AgNi2Co3 (space group P4/mmm) was studied in HSE06, where its calculated band-gap energy equals 0.00 eV.
Within PBEsol, Sr₄Li₃AgAs₄ (space group #44) (remark: doubtful) is found to have a static dielectric constant ε0 of 24.7.